First-principles data

Q: What does ωB97M-V//r2SCAN+rVV10 give for OH adsorbed on GaAs(110), with one OH on each top Ga and one H on each top As (coverage 0.74 per nm², reacted: OH2 (with H from the surface, unbound)) (remark: not checked against measurements; the surface is metastable, as it has a lower form; other products may be lower)?
A: The reactive chemisorption energy, gas-phase reference (negative = exothermic) is -2.65 eV.

Q: What does vdW-DF2 give for O3 adsorbed on the bare (100) facet of Ni (coverage 1.04 per nm², reacted: split into 3 × O (on Ni), 2 O-O bonds opened) (remark: the same calculation in r2SCAN+rVV10 missed its lab check; other products may be lower)?
A: The reactive chemisorption energy, gas-phase reference (negative = exothermic) is -8.25 eV.

Q: What does rev-vdW-DF2//r2SCAN+rVV10 give for aniline adsorbed on α-cristobalite SiO2(101) with 4.9 OCH3 per nm² (coverage 0.61 per nm², reacted: split into C7H9N (with CH3 from the surface, unbound) and H (on O), 1 N-H bond opened) (remark: not checked against measurements; other products may be lower)?
A: The reactive chemisorption energy, gas-phase reference (negative = exothermic) is -0.97 eV.

Q: What does ωB97M-V//r2SCAN+rVV10 give for SiMe2(NMe2)2 adsorbed on bare β-Si3N4(0001) (coverage 0.67 per nm², reacted: split into SiC6H17N2 (on N and Si) and H (on N), 1 C-H bond opened) (remark: not checked against measurements; the surface is metastable, as it has a lower form; other products may be lower)?
A: The reactive chemisorption energy, gas-phase reference (negative = exothermic) is -5.72 eV.

Q: What does ωB97M-V//r2SCAN+rVV10 give for SiH2I2 on the 2×1 Ge(100) surface, each dimer half OH- and half H-terminated, with the OH ends all on one side of the row (coverage 0.78 per nm², reacted: split into SiO2H3I (with H2O2 from the surface, unbound), H (on Ge) and I (on Ge), 1 Si-H and 1 I-Si bonds opened) (remark: not checked against measurements; other products may be lower)?
A: The reactive chemisorption energy, gas-phase reference (negative = exothermic) is -2.92 eV.

Task: estimate the r2SCAN+rVV10 result for PH3 adsorbed on the bare (10-10) facet of Ru (coverage 1.09 per nm², reacted: split into PH (on Ru) and 2 × H (on Ru), 2 P-H bonds opened) (remark: this method missed its lab check; other products may be lower).
Answer: reactive chemisorption energy, gas-phase reference (negative = exothermic) -4.07 eV

Q: What does RPBE-D3//r2SCAN+rVV10 give for a substrate-free MoS2 monolayer with sulfur vacancies on 1/16 of its top-face S sites and adsorbed W(CO)6 (coverage 0.72 per nm², reacted: split into WC5O5 (unbound) and CO (on Mo), 1 W-C bond opened and 1 W-O bond formed) (remark: not checked against measurements; other products may be lower)?
A: The reactive chemisorption energy, gas-phase reference (negative = exothermic) is -0.63 eV.

Task: estimate the HSE06-D3//r2SCAN+rVV10 result for SiH2(NEt2)2 adsorbed on bare β-Ga2O3(010) (coverage 0.49 per nm², reacted: split into SiC8H21N2 (on Ga and O) and H (on Ga), 1 Si-H bond opened) (remark: not checked against measurements; the surface is metastable, as it has a lower form; other products may be lower).
Answer: reactive chemisorption energy, gas-phase reference (negative = exothermic) -3.89 eV

Task: estimate the RPBE-D3//r2SCAN+rVV10 result for Hf(NMe2)4 adsorbed on GaN(10-10), with one F on each top Ga and one H on each top N (coverage 1.01 per nm², reacted: HfC8H25N4 (with H from the surface, on F)) (remark: not checked against measurements; other products may be lower).
Answer: reactive chemisorption energy, gas-phase reference (negative = exothermic) -1.98 eV

Q: What does r2SCAN+rVV10 give for F2 adsorbed on the bare (100) facet of Cu (coverage 0.99 per nm², reacted: split into 2 × F (on Cu), 1 F-F bond opened) (remark: this method missed its lab check)?
A: The reactive chemisorption energy, gas-phase reference (negative = exothermic) is -6.71 eV.

Task: estimate the RPBE-D3//r2SCAN+rVV10 result for EtSH adsorbed on bare amorphous HfO2 (coverage 0.84 per nm², reacted: split into C2H5S (on Hf) and H (on O), 1 S-H bond opened) (remark: not checked against measurements; one small patch, and a learned potential made the glass; other products may be lower).
Answer: reactive chemisorption energy, gas-phase reference (negative = exothermic) -1.71 eV

Q: What does rev-vdW-DF2//r2SCAN+rVV10 give for GeCl4 adsorbed on bare monoclinic ZrO2(-111) (coverage 0.75 per nm², reacted: split into GeCl3 (on O and Zr) and Cl (on Zr), 1 Ge-Cl bond opened) (remark: not checked against measurements; other products may be lower)?
A: The reactive chemisorption energy, gas-phase reference (negative = exothermic) is -2.06 eV.

Task: estimate the RPBE-D3//r2SCAN+rVV10 result for SiHMe3 adsorbed on fluorinated rutile SnO2(110), with 4.7 terminal F and 4.7 bridging F per nm² (coverage 0.78 per nm², reacted: split into SiC2H6 (on F) and CH4 (unbound), 1 Si-H and 1 Si-C bonds opened and 1 C-H bond formed) (remark: not checked against measurements; electrons probably enter the slab's conduction band, so it's sensitive to the cell and method; depends on the slab's thickness; other products may be lower).
Answer: reactive chemisorption energy, gas-phase reference (negative = exothermic) -3.22 eV

Task: estimate the r2SCAN+rVV10 result for CF2 adsorption on Si(100)-2×1 with a single Br on each atom of every dimer (coverage 0.85 per nm², reacted: its C on 2 Si, inserted into a surface bond, and in the surface 1 Si-Si bond opened) (remark: not checked against measurements; other products may be lower).
Answer: reactive chemisorption energy, gas-phase reference (negative = exothermic) -1.76 eV

Task: estimate the rev-vdW-DF2 result for Si(OEt)4 adsorbed on bare Ta(110) (coverage 0.81 per nm², reacted: split into SiC6H15O3 (on Ta) and C2H5O (on Ta), 1 Si-O bond opened) (remark: the same calculation in r2SCAN+rVV10 missed its lab check; other products may be lower).
Answer: reactive chemisorption energy, gas-phase reference (negative = exothermic) -3.66 eV